First-principles data

- RbPF$_6$ (#148): GW (G₀W₀@PBE) calculated lowest direct band-gap energy E$_{dir}$ 12.20 eV